Calculations on Cs2ReF6 in Fm-3m with r²SCAN yield a magnitude of the Re spin magnetic moment with spin-orbit coupling of 1.44 μ_B.
Calculations on Hf3MnCo8 in R3m with r²SCAN yield a magnitude of the Hf spin magnetic moment with spin-orbit coupling of 0.30 μ_B, a magnitude of the Mn spin magnetic moment with spin-orbit coupling of 3.78 μ_B and a total spin moment M_spin with spin–orbit coupling (SOC) of 13.42 μB per formula unit.
With r²SCAN, we obtain for Ti4Pt2Zn5 in P2/m a magnitude of the Ti spin magnetic moment with spin-orbit coupling of 0.70 μ_B and a total spin moment M_spin with spin–orbit coupling (SOC) of 0.05 μB per formula unit.
With r²SCAN+rVV10, we obtain for Mn2CrTe4 in Imma a magnitude of the Cr spin magnetic moment with spin-orbit coupling of 3.64 μ_B, a magnitude of the Te spin magnetic moment with spin-orbit coupling of 0.12 μ_B and a total spin moment M_spin with spin–orbit coupling (SOC) of 12.06 μB per formula unit.
With r²SCAN, we obtain for Li2PuF8 in C2/m a magnitude of the Pu spin magnetic moment with spin-orbit coupling of 1.83 μ_B and a total spin moment M_spin with spin–orbit coupling (SOC) of 1.89 μB per formula unit.
With r²SCAN+rVV10, we obtain for FrGdHgS3 in Cmcm a magnitude of the Gd spin magnetic moment with spin-orbit coupling of 6.93 μ_B.
Calculations on K2FePuO6 in Fm-3m with r²SCAN+U yield a magnitude of the Fe spin magnetic moment with spin-orbit coupling of 3.92 μ_B, a magnitude of the Pu spin magnetic moment with spin-orbit coupling of 1.35 μ_B and a total spin moment M_spin with spin–orbit coupling (SOC) of 5.93 μB per formula unit.
With r²SCAN, we obtain for Cr3Sn2Se6 in C2/m a magnitude of the Cr spin magnetic moment with spin-orbit coupling of 3.24 μ_B and a total spin moment M_spin with spin–orbit coupling (SOC) of 10.05 μB per formula unit.
With r²SCAN, we obtain for NaCuPaS3 in Cmcm a magnitude of the Pa spin magnetic moment with spin-orbit coupling of 0.84 μ_B.
With r²SCAN+U, we obtain for Ba3Np2VO9 in Cc a magnitude of the V spin magnetic moment with spin-orbit coupling of 1.49 μ_B and a total spin moment M_spin with spin–orbit coupling (SOC) of 1.02 μB per formula unit.
Calculations on Ce3TaO6Br3 in P63/m with r²SCAN+U yield a magnitude of the Ce spin magnetic moment with spin-orbit coupling of 0.64 μ_B and a total spin moment M_spin with spin–orbit coupling (SOC) of 1.96 μB per formula unit.
With r²SCAN+rVV10, we obtain for Tl4La3CeSe8 in R-3m a magnitude of the Ce spin magnetic moment with spin-orbit coupling of 1.00 μ_B and a total spin moment M_spin with spin–orbit coupling (SOC) of 0.99 μB per formula unit.
With r²SCAN+rVV10, we obtain for K2CaNpTe4 in P2/m a magnitude of the Np spin magnetic moment with spin-orbit coupling of 3.12 μ_B.
With r²SCAN+rVV10, we obtain for Cs3TlNp2Se6 in C2/m a magnitude of the Np spin magnetic moment with spin-orbit coupling of 2.84 μ_B.
Calculations on MgTi2NiPt2Zn2 in P-4m2 with r²SCAN yield a magnitude of the Ni spin magnetic moment with spin-orbit coupling of 0.71 μ_B.
Calculations on Cu3MnTe4 in P-43m with r²SCAN+rVV10 yield a magnitude of the Mn spin magnetic moment with spin-orbit coupling of 3.89 μ_B.
Calculations on Rb4Pu3SbTe8 in R-3m with r²SCAN+rVV10 yield a magnitude of the Pu spin magnetic moment with spin-orbit coupling of 4.80 μ_B and a total spin moment M_spin with spin–orbit coupling (SOC) of 14.59 μB per formula unit.
With r²SCAN+U, we obtain for BiCuNiO4 in Imma a magnitude of the Ni spin magnetic moment with spin-orbit coupling of 1.68 μ_B.
With r²SCAN, we obtain for CrIrPt2 in P4mm a magnitude of the Cr spin magnetic moment with spin-orbit coupling of 2.55 μ_B.
With r²SCAN, we obtain for YMnSb3 in Pbcm a magnitude of the Mn spin magnetic moment with spin-orbit coupling of 3.58 μ_B and a total spin moment M_spin with spin–orbit coupling (SOC) of 3.12 μB per formula unit.
Calculations on TlHgRu2O8 in C2/m with r²SCAN yield a magnitude of the Ru spin magnetic moment with spin-orbit coupling of 0.40 μ_B.
Calculations on Pb8MnSi6O21 in R-3c with r²SCAN+U yield a magnitude of the Mn spin magnetic moment with spin-orbit coupling of 4.31 μ_B and a total spin moment M_spin with spin–orbit coupling (SOC) of 5.00 μB per formula unit.
Calculations on Cu6PaO8Cl in Fm-3m with r²SCAN yield a magnitude of the Cu spin magnetic moment with spin-orbit coupling of 0.58 μ_B.
Calculations on Mg2CoIrGe2 in Ibam with r²SCAN yield a magnitude of the Co spin magnetic moment with spin-orbit coupling of 0.61 μ_B.